{"formula": "Ge2SSe3", "case": "sheet, on the lattice of Sn2SSe3", "xc": "rSCAN", "remark": "doubtful", "ionization potential [eV]": 6.72}
{"formula": "Sc2Ge2O5", "sg": "P-3m1", "xc": "rVV10", "atomic volume [Å³/atom]": 13.3}
{"formula": "ordered Mg0.25Cd0.25Zn0.5Se", "sg": "Pm", "xc": "DFT-PBE", "a-axis length [Å]": 6.878, "b [Å]": 4.177, "lattice parameter c [Å]": 7.221, "ρ [g/cm^3]": 4.670, "mean nearest-neighbour (NN) spacing [Å]": 2.524, "lattice angle β of the conventional cell [deg]": 90.03}
{"formula": "wurtzite gallium(III) nitride", "sg": "P63mc", "case": "+2.4% (11-20) biaxial strain", "xc": "PET-OMat-S (machine-learned potential)", "energy difference ΔE with respect to the unstrained lattice [meV/atom]": 15.38, "average in-plane stress (tensile positive) [GPa]": 8.416}
{"formula": "lanthanum hafnium tantalum oxide LaHfTaO6", "sg": "P312", "xc": "DFT-PBE", "formation enthalpy [eV per atom]": -3.34}
{"formula": "Al2AsSb", "sg": "P3m1", "case": "+2% biaxial strain in the (0001) plane, other dimensions held", "xc": "DFT-PBEsol", "remark": "without LO-TO splitting", "top zone-centre optical mode [1/cm]": 341}
{"formula": "Co2PtO4", "sg": "Imma", "xc": "DFT-PBE", "remark": "not the ground state", "magnetic moment per atom [μB/atom]": 0.82}
{"formula": "calcium gallium oxide CaGa4O7", "sg": "C2/c", "xc": "DFT-PBE", "smallest first-neighbour distance of gallium [Å]": 1.827, "largest Ga–ligand distance in the first coordination shell [Å]": 1.911}
{"formula": "lead manganese mercury oxide Pb2MnHgO4", "sg": "P4/mmm", "case": "at 7.5 GPa", "xc": "DFT-PBE", "a-axis length [Å]": 3.675, "lattice parameter c [Å]": 9.159, "ρ [g/cm^3]": 9.851, "mean nearest-neighbour (NN) spacing [Å]": 2.151, "smallest first-neighbour distance of mercury [Å]": 2.662, "largest Hg–ligand distance in the first coordination shell [Å]": 2.662}
{"formula": "LiPO3 (lithium metaphosphate)", "sg": "R-3c", "xc": "DFT-PBEsol", "formation enthalpy [eV per atom]": -2.11, "expt.": "LiPO3 (monoclinic, P2/c): formation enthalpy -1254.8 kJ/mol (298 K)"}
{"formula": "TiZr3O8", "sg": "Pmm2", "xc": "WC", "remark": "doubtful: it includes the strain energy of another functional's geometry", "formation enthalpy [eV per atom]": -3.43}
{"formula": "Hf1 O4 S4 V3", "sg": "Cmmm", "xc": "DFT-PBE", "atomic volume [Å³/atom]": 14.2}